Computed values

ωB97M-V//ωB97X-D3(BJ) predicts that the gas-phase dissociative electron attachment e⁻ + InCpMe2 → InCpMe⁻ (rearranged) + CH3 (remark: not checked against measurements) has a minimum energy thermochemically required for the reaction at 0 K of 0.74 eV.
PBE0-D3(BJ)//ωB97X-D3(BJ) gives the formation of Rh(CO)$_2$ and CH$_3$Cl from RhCl(CO)$_2$ and CH$_3$ via gas-phase abstraction (remark: the same calculation in ωB97M-V missed its lab check on activation energies) a 298 K activation enthalpy for the doublet channel measured from the separated-reactant asymptote of 23.7 kJ mol⁻¹.
r²SCAN+rVV10 predicts that rhodium cluster (n = 6) on a bare TiN(111) substrate with an titanium-terminated surface (without surface reaction) (remark: this method missed its lab check; a larger cell may hold a lower, longer shape; the slab's magnetism may be an artefact) has an energy of the heaped or upright form less the flat-lying form of 3.70 eV.
transition-state theory on optB88-vdW//r²SCAN+rVV10 gives the reaction [C2H5O]* + Ru(PhEt)(Et-chd) → [C2H5O]Ru(PhEt)* + Et-chd (Ru(PhEt)(Et-chd) = (1-ethyl-1,4-cyclohexadiene)(ethylbenzene)ruthenium) at a full inhibitor layer of ethanol (bound by EtOH → C2H5O* + ½ H2; 5.7 per nm²), less one molecule per cell, on clean (0001) facet of Ru (A = 1.57 nm², P = 10 Pa) (remark: not checked against measurements; a spectator ligand has slipped on or left its metal; from a constrained structure, not a true saddle; the true top may be higher; with estimated vibrations) a common logarithm of the net per-site reaction rate in s⁻¹ at 150 °C, competition from other reactions ignored of -27.7, a common logarithm of the net per-site reaction rate in s⁻¹ at 250 °C, competition from other reactions ignored of -22.7 and a common logarithm of the net per-site reaction rate in s⁻¹ at 350 °C, competition from other reactions ignored of -19.3.